Simulation summary

Formula  Symmetry  Theory  Magnetic moment per atom [μ_B/atom]
rhombohedral Ce6PaS12 (cerium protactinium sulfide)  R-3  r2SCAN+rVV10  0.26
rhombohedral Mn2Co4AlGe (manganese cobalt aluminum germanide)  R-3m  r2SCAN meta-GGA  1.14